| Crystal | Space group | System | Functional | Result |
|---|---|---|---|---|
| Cu | Fm-3m | H-S pair (interstitial H and S on Cu's site), 108-site supercell | r2SCAN | H-S distance (in the most stable configuration found) 3.19 Å |
| transition state of the gas-phase reaction CH3CH2SH + Si(OH)3(Si(OH)3) → SiH(OH)3 + Si(OH)3(SCH2CH3) | - | singlet path; second reactant: a molecular model of an oxygen vacancy, which is an Si-Si bond; surface modeled: silica | ωB97X-D3(BJ) | H-S distance (breaking bond) 1.36 Å; H-S Mayer bond order (breaking bond) 0.86; Si-Si distance (breaking bond) 2.96 Å; Si-Si Mayer bond order (breaking bond) 0.55; H-Si distance (forming bond) 2.54 Å; H-Si Mayer bond order (forming bond) 0.10 |